First-principles data

Within DFT (r2SCAN), ordered Cs₀.₅K₀.₅ZnAs (P-3m1, #164) is found to have a mean electron mass of 0.09 m_e.